Computed values

formula & symmetry & case & theory & result \\
\hline
PdBr$_{2}$ & P4$_{2}$/mnm & selenium incorporated on the bromine sublattice (Se$_{\mathrm{Br}}$), 12.5% Se-doped & DFT (LDA) & D(E) averaged from about 0.4 eV below to about 0.4 eV above E$_{F}$ 0.583 states/eV per atom \\
MgTi$_{2}$Nb & P4/mmm & (110) facet, slab thickness = 4.7 Å & hybrid DFT (HSE06) & vacuum work function 3.87 eV \\